{"formula": "MoWPt4Ni3", "sg": "Cm, No. 8", "xc": "rVV10", "calculated energy band gap [eV]": 0.00}
{"formula": "MgPd2Zn", "sg": "P4/mmm, No. 123", "xc": "HSE06", "calculated energy band gap [eV]": 0.00}